Computed values

* VInSbF6 (space group P3): DFT-HSE06 (remark: doubtful: it relaxed to a cell whose proportions differ from the given one's by over 8%) lowest optical phonon frequency at Γ (imaginary shown as negative) 69.82 cm-1
* HfZrSi2O8 (space group I-4): PET-OMat-S (machine-learned potential) volume per atom 10.0 Å3/atom
* Nb6 Pt1 Rh1 (space group Pm-3): DFT-HSE06 volume per atom 16.9 Å3/atom
* Mg1 Pb2 Sn2 Te5 (space group Imm2): TM ΔE<sub>f</sub> -0.43 eV/atom
* Cd3ZnSTe3 (space group R3m): DFT-PBEsol (remark: without LO-TO splitting) ω<sub>max</sub>(Γ) 268 cm-1
* Ga4PAsSb2 (space group Pmm2), +1.5% uniaxial strain along [010], other dimensions held: SevenNet-0+D3(BJ) (machine-learned potential) lowest optical phonon frequency at Γ (imaginary shown as negative) 50.40 cm-1
* B19 TiAu martensite, (001) biaxial strain, ε = +1.5%: EAM (force field) (remark: without LO-TO splitting) ω<sub>max</sub>(Γ) 203 cm-1
* Hf1 Ta1 Zn1 (space group Ima2): DFT-r2SCAN volume per atom 17.8 Å3/atom
* Heusler MnCo<sub>2</sub>Ge, -0.8% uniaxial strain parallel to [111]: DFT-PBEsol lowest optical phonon frequency at Γ (imaginary shown as negative) 222.6 cm-1
* K1 S2 Y1 (space group R-3m), ε<sub>biax</sub> = +2% in the (11-20) plane, all other strains zero: r²SCAN+D3(BJ)-ATM lowest optical phonon frequency at Γ (imaginary shown as negative) 97.56 cm-1, mean electronic dielectric constant ε<sub>∞</sub> 4.369, n<sub>∞</sub> (orientational average) 2.090
* Cu2 Pb1 Se2 Te1 (space group Imm2): DFT-PBEsol (remark: without LO-TO splitting) ω<sub>max</sub>(Γ) 209 cm-1
* F6 Ir1 Na1 Tl2 (space group Fm-3m): MN15-L (remark: doubtful) directionally averaged hole effective mass (harmonic mean) 7.478 mₑ